## MgAg2TiSe4 [I-4, #82]
DFT (PBEsol) results
ΔH_f: -0.66 eV/atom

## NaGeBiTe3 [P3m1, #156], uniaxial strain ∥ [0001]: +1%
DFT (PBEsol) results
calculated energy band gap: 0.85 eV

## SbSeI [Pnma, #62], (001) plane strained biaxially by +2.25%
r2SCAN+D3(BJ) results
strain energy E_s: 3.780 meV atom⁻¹
average of the two in-plane principal stresses (tension taken as positive): 0.826 GPa

## Ni2AgS4 [P2/m, #10], (001) plane strained biaxially by -2.4%
r2SCAN meta-GGA results
longest Ag bond length in the first coordination shell: 2.551 Å
strain perpendicular to the (001) plane: 2.661 %

## CuInO2 [C2]
DFT (PBEsol) results
ΔH_f: -0.96 eV/atom

## TiOCl [Pmmn], -2.25% uniaxial strain along [010]
rev-vdW-DF2 results
strain energy E_s: 7.526 meV atom⁻¹
stress along the uniaxial loading direction (positive for tension): -6.229 GPa

## MnZn4Sn [R3m]
r2SCAN meta-GGA results
remark: doubtful
DOS within ~0.4 eV of E_F: 0.445 states/eV per atom
maximum site-projected spin moment: 4.251 μB

## HfAs2 [Pnma, #62]
r2SCAN meta-GGA results
DOS within ~0.4 eV of E_F: 0.125 states/eV per atom